Task: estimate the HSE12 result for Co2 Ni5 Pd1 Pt1 in Cm, no. 8 (remark: doubtful: the cell isn't fully relaxed).
Answer: density of states within about 0.4 eV of the Fermi energy 0.273 states/eV per atom, spin polarisation near the Fermi level -20.27 % and largest atomic spin magnetic moment 2.593 Bohr magnetons

Task: estimate the r2SCAN+rVV10 result for a (101)-oriented surface of Ni1 Ru4 Y5 in P4/mmm, no. 123 (9.9 Å thin film).
Answer: specific surface energy 2.2 J/m2

Q: What does PET-MAD-S 1.6 (machine-learned potential) give for BaCuSnSb in Cmcm?
A: The lowest ω_opt(Γ) (< 0 if imaginary) is 51.57 cm^-1.

Q: What does r2SCAN+SOC give for the (110) surface of ZrPdAg in I4mm (4.9 Å film)?
A: The E_vac − EF is 4.1 eV.

Task: estimate the MEAM (force field) result for the (001) surface of Pt2Ni5 in C2/m (17.0 Å film).
Answer: specific surface energy 1.8 J/m2

Task: estimate the optB88-vdW result for a (110)-oriented surface of Al1 Ta1 Ti1 W1 in P4mm, no. 99 (4.6 Å thin film).
Answer: density of states within about 0.2 eV of the Fermi energy 1.224 states/eV per atom

Q: What does HISS give for a (010)-oriented surface of Al4 Co1 Ni4 Ti1 in Cm, no. 8 (8.1 Å thin film)?
A: The density of states within about 0.2 eV of the Fermi energy is 0.347 states/eV per atom.

Q: What does GGA-PBEsol give for a (11-20)-oriented surface of As1 In5 N1 P3 in R3m, no. 160 (4.1 Å thin film)?
A: The valence band maximum below the vacuum level is 5.4 eV.